First-principles data

We ran PBE on Co4Hf4Ge7 [#139] (+0.5% biaxial strain in the (001) plane) (remark: doubtful: the average over energy may be far from the value at the Fermi level itself, and can even change the other way) and found that its DOS near EF (about ±0.4 eV) is 0.562 states/eV per atom.

We ran PBEsol on AgInAsCl [#156] (-1% biaxial strain in the (0001) plane) and found that its E(ε) − E(0) is 1.409 meV/atom and its average in-plane stress (tensile positive) is -0.834 GPa.